DFT results

| formula | system | functional | remark | result |
|---|---|---|---|---|
| otherwise H-covered AlN(0001)-2×2 with N adatoms | reaction NH2* + H* → NH3(g) (recombinative desorption) at an adatom and the nearest rest atom (N-H and Al-NH2), computational cell spanning 1.00 nm^2 | r2SCAN+rVV10 | - | H-N distance at the transition state (a bond that the reaction forms) 1.27 Å; N-H distance at the transition state (a bond that the reaction breaks) 1.50 Å; Al-N distance at the transition state (a bond that the reaction breaks) 2.00 Å; lower bound on the transition state's imaginary frequency 1195 cm-1 |
| bare TiN(100) | reaction BuNH2 → C4H10N* + H* (by N-H scission, with the H going to the surface's N; BuNH2 = butylamine), 1.16 nm² cell | r2SCAN+rVV10 | - | H-N distance at the transition state (a bond that the reaction forms) 1.18 Å; N-H distance at the transition state (a bond that the reaction breaks) 1.48 Å; lower bound on the transition state's imaginary frequency 669 cm-1 |
| a-Si3N4 slab terminated by NH2 (4.3 nm⁻²) and NH (4.3 nm⁻²) | reaction Hhfac → hfac* + H* (by O-H scission, opening one of the surface's Si-N bonds; Hhfac = hexafluoroacetylacetone (enol)), 1.16 nm² periodic slab model | r2SCAN+rVV10 | one patch of a glass that a learned potential made; the slab has a lower form | H-N distance at the transition state (a bond that the reaction forms) 1.01 Å; O-Si distance at the transition state (a bond that the reaction forms) 1.75 Å; O-H distance at the transition state (a bond that the reaction breaks) 2.01 Å; N-Si distance at the transition state (a bond that the reaction breaks) 2.65 Å; lower bound on the transition state's imaginary frequency 122 cm-1 |
| hydroxylated α-cristobalite SiO2(101) (single silanols, 4.9 OH/nm²) | reaction O-H* + SiH3(NMe2) → O-SiH3* + HNMe2 (first ligand exchange), computational cell spanning 1.63 nm^2 | r2SCAN+rVV10 | - | H-N distance at the transition state (a bond that the reaction forms) 1.05 Å; Si-O distance at the transition state (a bond that the reaction forms) 2.61 Å; O-H distance at the transition state (a bond that the reaction breaks) 1.77 Å; Si-N distance at the transition state (a bond that the reaction breaks) 1.84 Å |